DFT results

Calculations on α-PtTi (in the MoPt lattice) with PBEsol yield a mean nearest-neighbor separation of 2.677 Å and an average nearest-neighbor distance at the 12-coordinate Ti site of 2.770 Å.
With PBEsol, we obtain for HfSiS (No. 129) a second-order elastic constant C44 of 98.82 GPa, a ν_VRH of 0.220, a v_L (polycrystal) of 5.910 km s⁻¹, a shear sound speed (polycrystalline) of 3.541 km s⁻¹ and a Debye temperature from elastic wave velocities of 461.4 K.